| formula | symmetry | system | measured | theory | remark | result |
|---|---|---|---|---|---|---|
| GaInP2 | P-4m2 | P_In^0 center (site 1 of 2), 32 atoms per supercell | undoped Ga0.5In0.5P (alloy, F-43m): band gap = 1.98 eV | r2SCAN meta-GGA | doubtful: the cell, or its vacuum, may be too small for this result | calculated largest eigenvalue gap in the neighborhood of the Fermi level 0.591 eV; calculated occupied-unoccupied gap 0.591 eV |
| Hf4GeC2Bi | P-6m2 | Si substituting for Ge, 1 in 4 | - | r2SCAN meta-GGA | - | density of states within about 0.4 eV of the Fermi energy 0.401 states/eV per atom |
| Ta3NbRu2 | Amm2 | - | - | optB86b-vdW | - | ΔEf -0.2 eV atom⁻¹ |
| LiBaP | P-6m2 | (11-20) surface, 8.7 Å film | - | r2SCAN meta-GGA | - | EA 1.8 eV |
| Al3RhIr2 | P4/mmm | Va_Rh^0 center, 24-atom supercell, referenced to the pure elements | - | r2SCAN meta-GGA | - | E_form 2.2 eV |
| Pd2SeS3 | P21 | (100) surface plane, 17.3 Å thick | - | rev-vdW-DF2 | doubtful: it includes the strain energy of another functional's geometry | E_surf 0.7 J/m^2 |
| VAg2PO6 | C2/m | - | - | DFT (PBEsol) | - | average distance from V to its 2 nearest neighbors 1.673 Å |
| Ti3Mn3SiAs2 | P-62m | - | - | PBEsol+DMFT | - | largest persistent d-electron local moment in the paramagnet 1.471 μB; maximum equal-time d-shell moment 2.446 μB |
| kesterite SnZnCu2Se4 | - | I_Se center, 1-in-20 replacement | - | HSE06 hybrid DFT | doubtful: it includes the strain energy of another functional's geometry | substitution energy 1.3 eV |
| VMg2Br6 | C2/m | sheet, 1 layer thick | - | PBEsol+DMFT | - | largest persistent d-electron local moment in the paramagnet 2.990 μB; maximum equal-time d-shell moment 3.072 μB |
| GeAsSe | - | P_As center in a sheet, 1-in-12 replacement | - | r2SCAN meta-GGA | - | substitution energy 0.1 eV |
| Rb2PdPtO4 | Amm2 | - | - | SevenNet-l3i5 (machine-learned potential) | - | ΔEf -0.9 eV atom⁻¹ |
| Au3AgO4 | P-1 | - | - | r2SCAN meta-GGA | - | atomic volume 16 Å³ per atom |
| BiCdO3 | R3 | - | - | SevenNet-l3i5 (machine-learned potential) | - | arithmetic mean of the Voigt and Reuss shear moduli 30.42 GPa; Young's modulus E in the Hill approximation 82.39 GPa; C11 166.7 GPa; C12 99.12 GPa; C13 63.41 GPa; C33 105.2 GPa |
| Fe3MnHf4 | P4/mmm | - | - | r2SCAN meta-GGA | - | magnetic moment 0.0 μB per atom |
| ZrHfGe2O8 | Pm | Va_O^0 center (site 1 of 8), 24-atom supercell, referenced to the pure elements | - | LAK | doubtful: it includes the strain energy of another functional's geometry | E_form 5.2 eV |
| stannite CdCu2GeSe4 | - | Al_Ge center, 1-in-4 replacement | undoped CdCu2GeSe4 (stannite, I-42m): band gap = 1.29 eV (300 K, indirect) | HSE06 hybrid DFT | doubtful | calculated largest eigenvalue gap in the neighborhood of the Fermi level 0.956 eV |
| In5P2AsSb2 | I-4m2 | Pb_In center (next to 2 P and 2 Sb), 1-in-25 replacement | - | SOGGA11 | doubtful: the k-mesh, or the interpolation on it, may be too coarse | substitution energy 1.0 eV |
| Zr3SSe3Te2 | P3m1 | Sb_Te center (site 1 of 2), 1-in-8 replacement | - | DFT-LDA | doubtful: it includes the strain energy of another functional's geometry | substitution energy 1.3 eV |
| Y2Mg3Si3N8 | Pm | Va_Mg^0 center (site 2 of 2), 32-atom supercell, referenced to the pure elements | - | DFT-LDA | doubtful: it includes the strain energy of another functional's geometry | E_form 5.4 eV |
| SnInY4C2 | P-6m2 | Y_In^0 center, 32-atom supercell, referenced to the pure elements | - | DFT-LDA | doubtful: it includes the strain energy of another functional's geometry | E_form 0.4 eV |
| NaHS | R3m | (11-20) surface plane, 11.1 Å thick | - | DFT (PBEsol) | - | VBM depth below vacuum 5.5 eV |
| Zn2Mg2Ca3 | - | (100) film, film thickness ~11 Å, plane indexed on the ordered lattice | - | DFT-LDA | - | workfunction 3.3 eV |
| IrW3 | Pm-3n | - | - | OFR2 | - | density of states within about 0.4 eV of the Fermi energy 0.962 states/eV per atom |
| CuYbAs2 | P4/nmm | (100) surface plane, 9.7 Å thick | - | HSE06 hybrid DFT | - | calculated bandgap 0.0 eV |
| Ga4Fe | Im-3m | Va_Fe^0 center, Fe-rich case, periodic cell with 25 atoms | - | DFT (PBEsol) | - | E_form 1.2 eV |
| GaNaTe2 | C2/m | - | - | DFT (PBEsol) | - | density of states within about 0.4 eV of the Fermi energy 0.371 states/eV per atom |
| Sc4Ir3Ni | I4/mmm | Ru substituting for Ir (site 1 of 2), 1 in 12 | - | DFT (PBEsol) | - | density of states within about 0.4 eV of the Fermi energy 0.421 states/eV per atom |
| rutile MoO2 | - | - | formation enthalpy = -130 kcal/mol (tetragonal, TiO2 type, 298 K) | r2SCAN meta-GGA | - | ΔEf -2.0 eV atom⁻¹ |
| Sn2PbTe3 | Immm | (010) surface plane, 12.7 Å thick | - | SCAN | - | EA 3.6 eV |
| Al2Cu4NiTi | Pmmm | Ni_Al^0 center (next to 2 Al, 8 Cu and 2 Ti), 32-atom supercell, referenced to the pure elements | - | SevenNet-0 (machine-learned potential) | doubtful: it relaxed to a cell whose proportions differ from the given one's by over 8% | E_form -0.3 eV |
| AgMnTiS4 | Imma | Zr substituting for Ti, 1 in 4 | - | TM | - | density of states within about 0.4 eV of the Fermi energy 0.396 states/eV per atom; net spin magnetization integrated over the cell 0.002 μB; largest local magnetic moment (spin contribution) 3.286 μB |